First-principles data

Q: What does r2SCAN give for Fe3Co6Ni2Pd4 in Cm (Cm order with 33% unlike pairs) (remark: doubtful: it includes the strain energy of another functional's geometry)?
A: The ΔE relative to the Cm ordered structure (67% unlike pairs) is 11.50 meV/atom.

Q: What does TPSS give for Ag2HgSiSeTe3 in Cm (Cm order with 50% unlike pairs) (remark: doubtful: it includes the strain energy of another functional's geometry)?
A: The ΔE relative to the Cm ordered structure (67% unlike pairs) is 78.67 meV/atom.